{"compound": "monoclinic HfO2", "space_group": "P21/c", "system": "+2.4% biaxial strain in the (001) plane", "method": "r2SCAN meta-GGA", "mean electron effective mass [m_e]": 1.45}
{"compound": "α-quartz SiO2", "space_group": "P3_221", "system": "under uniaxial strain of +2% in the [11-20] direction, other dimensions fixed", "experiment": "SiO2 (amorphous): electron mass = 0.5 m_e (film, tunnelling effective mass, thermally grown thin oxide, Fowler-Nordheim tunnelling)", "method": "DFT (PBEsol)", "mean electron effective mass [m_e]": 0.50}
{"compound": "K4HgP2", "space_group": "R-3m", "method": "SCAN", "mean electron effective mass [m_e]": 0.32}
{"compound": "B6P5N", "space_group": "Cm", "method": "r2SCAN+rVV10", "remark": "doubtful", "mean electron effective mass [m_e]": 0.38}
{"compound": "Ge2ZrSnO6", "space_group": "Amm2", "method": "DFT (PBEsol)", "mean electron effective mass [m_e]": 0.44}
{"compound": "ordered Cd0.25Zn0.75Se", "space_group": "Amm2", "method": "DFT (PBEsol)", "mean electron effective mass [m_e]": 0.08}
{"compound": "TiGeO4", "space_group": "Pnc2", "system": "keeping the SnGeO4 lattice", "method": "LAK", "mean electron effective mass [m_e]": 1.34}
{"compound": "Mg6WSO12", "space_group": "R-3", "method": "r2SCAN meta-GGA", "mean electron effective mass [m_e]": 3.54}